NiCu₂SiO₄ (P2/m), -0.8% uniaxial deformation along [001] by r2SCAN meta-GGA (remark: without LO-TO splitting) → ω_max(Γ) 804 cm^-1
zinc-blende SrO (F-43m) by RPA@r2SCAN → relative energy (rocksalt phase = 0) 236.7 meV atom⁻¹
Sr2SCl2 (P-3m1), on the lattice of Ca2SCl2 by PBE0 → calculated smallest valence-to-conduction band gap at the same k-point 5.617 eV
Sr₃CaS₄ (P4/mmm), +3% biaxial (100) strain at constant perpendicular cell length by r2SCAN meta-GGA (remark: without LO-TO splitting) → ω_max(Γ) 261 cm^-1
Li2NaInCl6 (R3), -2.4% biaxial strain in the (10-10) plane by r2SCAN+D3(BJ) → strain energy 4.219 meV atom⁻¹, average in-plane stress (σxx + σyy)/2 (tensile > 0) -1.340 GPa
Cu₃YLa₂O₆ (C2/m) by r2SCAN+D3(BJ)-ATM (remark: doubtful: it includes the strain energy of another functional's geometry) → ΔEf -2.5 eV atom⁻¹
BiAg₂NaBrCl₅ (P1) by DFT (PBEsol) → static dielectric constant ε0 12
RuHfZr₄ (P4/mmm) by optB88-vdW → volume per atom 21 Å^3/atom
VNbY₂O₈ (I4̄) by PET-MAD-S 1.6 (machine-learned potential) → Debye temperature from elastic wave velocities 436.7 K
ZnHgCd₂S₄ (Pmm2) by HSE06 hybrid DFT → volume per atom 24 Å^3/atom
SrAsH (P21/m), +1.6% biaxial strain in the (010) plane by DFT (PBEsol) → strain energy 2.186 meV atom⁻¹, average in-plane stress (σxx + σyy)/2 (tensile > 0) 1.035 GPa
ScSr₂ (I4/mmm) by DFT-LDA (remark: doubtful: it includes the strain energy of another functional's geometry) → ΔEf 0.3 eV atom⁻¹
TiZr₃N₄O₂ (Amm2) by DFT (PBEsol) (remark: doubtful: it relaxed to a cell whose proportions differ from the given one's by over 8%) → K0 160 GPa
TaZrSi₂O₇ (C2) by DFT (PBEsol) (remark: doubtful: a missing or small moment may come from starting with too little spin, or none) → ΔEf -2.7 eV atom⁻¹
Cs3SeO4F (P-43m) by PBEsol+D4 → ΔEf -1.8 eV atom⁻¹
ZnZr₂Sc (I4̄m2) by DFT (PBEsol) → volume per atom 20 Å^3/atom